Calculated properties

tetragonal O4Te2Ti5Tl [P4/mmm, tetragonal]
functional: DFT (r2SCAN)
calculated band gap: 0.00 eV

monoclinic potassium lutetium hydride K3LuH6 [P21/c, monoclinic]
functional: hybrid DFT (HSE06)
magnetization M: 0.00 μ_B/atom

BeS [R3m]
functional: DFT (r2SCAN)
shear modulus: 60 GPa
Young's modulus: 147 GPa

tetragonal Na8Ag3Cd intermetallic [P422, tetragonal]
functional: r²SCAN+rVV10
shear modulus: 9 GPa
Young's modulus: 23 GPa

tetragonal Fe2Co2NiAl5 intermetallic [P4/mmm, tetragonal], (105) surface plane
functional: RPBE
DFT-RPBE adsorption energy E_ads of H: -0.55 eV
DFT-RPBE adsorption energy E_ads of N: -0.80 eV
difference in energy of adsorption (H minus N) at the GGA-RPBE level: 0.24 eV

monoclinic bismuth indium oxide BiInO4(110) slab [P2/c, monoclinic]
functional: DFT (r2SCAN)
surface energy: 0.97 J/m^2

tetragonal Fe4Al3 intermetallic [I4/mmm, tetragonal]
functional: DFT (r2SCAN)
volume: 12.7 Å³/atom

hexagonal strontium beryllium oxide SrBe3O4 [P-62c, hexagonal]
functional: DFT (r2SCAN)
shear modulus: 85 GPa
Young's modulus: 214 GPa

orthorhombic LaPrNi8Ru2 intermetallic [C222, orthorhombic]
functional: DFT (r2SCAN)
theoretical density: 8.91 g/cm3
energy above the convex hull of competing phases: 55 meV atom⁻¹
electronic DOS g(EF): 0.85 per eV per atom

orthorhombic cesium nickel platinum arsenide Cs4NiPtAs4 [Amm2, orthorhombic]
functional: DFT (r2SCAN)
volume: 33.4 Å³/atom

trigonal nickel zirconium telluride NiZrTe2 [P3m1, trigonal]
functional: DFT (r2SCAN)
theoretical density: 6.25 g/cm3
cohesive energy (E_coh): 4.59 eV/atom

cubic barium indium telluride Ba2In2Te3 [I213, cubic]
functional: r²SCAN+rVV10
volume: 40.4 Å³/atom

triclinic B2O11Sn4 [P-1, triclinic]
functional: DFT (r2SCAN)
volume: 11.5 Å³/atom

trigonal barium copper phosphide Ba3Cu4P2(11-26) slab [P-3m1, trigonal]
functional: r²SCAN+rVV10
WF: 2.57 eV

orthorhombic S3SeSnSr3 [Pmn21, orthorhombic]
functional: DFT (r2SCAN)
theoretical density: 4.17 g/cm3
energy above the convex hull of competing phases: 23 meV atom⁻¹
cohesive energy (E_coh): 4.44 eV/atom

alpha-PbO2-type SnO2 [Pbcn]
functional: DFT (r2SCAN)
ΔEf: -1.85 eV/atom
observed: SnO2 (tetragonal, P42/mnm): formation enthalpy = -580.7 kJ/mol (298 K)